DFT results

When the point defect Zn_i in CuAu-I GaAlAs2 (an ordered alloy) is calculated with DD-RSH-CAM (remark: a further charge may be stable; a lower state may be missing; this method missed its lab check), the maximum stable charge state is 2 e and the lowest stable charge state is 0.00 e.

We ran r2SCAN ΔSCF on HSE06 geometries on a Si atom (bonded to 4 O at 1.58 to 1.66 Å; 2.6 Å into the amorphous SiO2 from the SiO2/HfO2 interface nearest the channel's upper face) in a stack of HfO2/SiO2 on Si(001) (model 2) (remark: atoms' shifts narrowly missed their lab check; one small model of the interface; the frozen core made Si's shifts 12% too large in test molecules; includes this model's interface dipole) and found that its EB − ⟨EB⟩ for Si 2p (average taken inside the Si layer) is 3.79 eV.

When ZrBr4 adsorbed on bare Cu(111) (coverage 1.14 per nm², intact) is calculated with r2SCAN+rVV10, the net charge of the adsorbed species by Bader partitioning is -0.32 e and the adsorbate-induced work function change is -0.18 eV.

When the gas-phase reaction TeCl(OSiMe3) → TeCl + OSiMe3 is calculated with a collision-limit estimate on ωB97M-V//PBE0-D3(BJ) (remark: not checked against measurements; spin-orbit coupling is treated only roughly), the common logarithm of an upper bound on the high-pressure-limit rate constant in s⁻¹ at 200 °C is -11.8, the common logarithm of an upper bound on the high-pressure-limit rate constant in s⁻¹ at 300 °C is -6.5 and the common logarithm of an upper bound on the high-pressure-limit rate constant in s⁻¹ at 400 °C is -2.8.

When the gas-phase dissociative electron attachment e⁻ + Rh(allyl)(CO) → Rh(allyl)⁻ + CO is calculated with CCSD(T)//ωB97X-D3(BJ) (remark: not checked against measurements), the thermodynamic threshold (T = 0 K) is 1.61 eV.

When the coherent twin boundary on (111) in Au [Fm-3m] (under 2% compressive biaxial strain in the plane) is calculated with RPBE on r2SCAN geometries (remark: not checked against measurements), the fault energy per unit area is 2.6 mJ/m².

We ran r2SCAN+rVV10 on the reaction PH3 → PH2* + H* (opening one of the surface's Si-O bonds) on amorphous SiO2 after drying, with exposed, strained Si and a free OH coverage of 1.4 per nm² (1.45 nm² cell) (remark: not checked against measurements; one patch of a glass that a learned potential made; the slab has a lower form) and found that its reaction energy from the separated reactants to the adsorbed products, with the surface annealed is -0.67 eV.

When the BCl3⁺ + PH3 + 2e⁻ channel in electron ionization of gas-phase BCl3(PH3) is calculated with B2GP-PLYP-D3(BJ)//ωB97X-D3(BJ) (remark: not checked against measurements), the thermodynamic threshold (T = 0 K) is 11.67 eV.

When O-deficient site (V_O) with added H close to the a-Al2O3/a-SiO2 interface (1.2 Å into the amorphous Al2O3 from interface 1) is calculated with r²SCAN (remark: one site in one model; a metastable level in HSE06; the same calculation in HSE06 missed its lab check), the (0/-1) charge transition level above the a-Al2O3 VBM is 2.84 eV.

We ran LAK + Landauer transport on Cl at the Σ5 (210)[001] symmetric tilt grain boundary in fcc Rh (substituting for Rh, 6.19 solute atoms per nm²) (remark: the same calculation in r2SCAN missed its lab check on pure metals' clean boundaries; the solute changed the boundary's structure; the solute may have parted the grains) and found that its added area-specific resistance vs. the undoped boundary is 1.89 fΩ m², its area-specific resistance is 2.19 fΩ m², its electron reflection coefficient R (mean) is 83.9 % and its Landauer conductance per unit area is 0.3823 ×10¹⁵ S/m².

When an isolated system of one neutral nitrogen atom and one neutral antimony atom (lowest electronic state found, relative to the separate atoms) is calculated with scalar-relativistic MP2 (remark: not checked against measurements), the energy relative to the separated atoms at R = 1 Å is 62.94 eV, the energy relative to the separated atoms at R = 1.1 Å is 37.78 eV, the energy relative to the separated atoms at R = 1.2 Å is 21.09 eV, the energy relative to the separated atoms at R = 1.3 Å is 10.34 eV, the energy relative to the separated atoms at R = 1.4 Å is 3.636 eV and the energy relative to the separated atoms at R = 1.5 Å is -0.381 eV.

We ran PBE0-D3(BJ)//ωB97X-D3(BJ) on the gas-phase dissociation Al(vinyl)Cl → AlCl + C2H3 (remark: not checked against measurements) and found that its D_0 is 1.88 eV.

When the gas-phase reaction Al(CH3)3 + Si(OH)(CH3)(OSiH3)2 → Al(OSi(CH3)(OSiH3)2)(CH3)2 + CH4 (second reactant: a molecular model of a silanol beside a methyl; surface modeled: a low-k organosilicate) is calculated with ωB97M-V//ωB97X-D3(BJ) (remark: not checked against measurements), the enthalpic barrier at 298 K from infinitely separated reactants along the singlet reaction path is -32.2 kJ mol⁻¹.

We ran dielectric-dependent range-separated hybrid r2SCAN on substitutional O on one Se site with an adjacent Se vacancy on the opposite side of free-standing monolayer 2H-MoSe2 and found that its q at EF = E_VBM + Eg/2 is 0.00 e, its highest stable charge state is 1 e and its most negative stable charge state is -1 e.

We ran LAK on PtCd [P4/mmm, tetragonal] (r2SCAN structure) and found that its ρλ along the a axis at constant λ is 12.4 ×10⁻¹⁶ Ω m², its c-axis ρ₀λ figure of merit in the constant-mean-free-path approximation is 9.49 ×10⁻¹⁶ Ω m² and its constant-mean-free-path ρλ (harmonic mean over the three principal axes) is 11.3 ×10⁻¹⁶ Ω m².

When S on O's site in MgO [Fm-3m] (net spin 0 μB at charge +2 and 1 μB at charge +1) is calculated with HSE06, the (+1/+2) level relative to the valence band maximum is 0.46 eV and the (+1/+2) level's depth below the conduction band minimum is 6.08 eV.